Computed values

orthorhombic Hf₃NbSn₂ [Amm2, #38] was studied in MACE-MPA-0 (machine-learned potential), where its atomic volume equals 21 Å³/atom.

cubic NbMnFeSn [F4̄3m, #216] was studied in PET-OMat-S (machine-learned potential), where its atomic volume equals 15 Å³/atom.

Within HSE, trigonal AlBP₂ [P3m1, #156] (uniaxially strained by +2% along [112̄0], zero transverse strain) is found to have a calculated smallest direct gap of 1.922 eV.

Within r²SCAN, rhombohedral caesium iodate [R3m, #160] (remark: without LO-TO splitting) is found to have a highest-frequency Γ mode without LO–TO splitting of 772 cm⁻¹.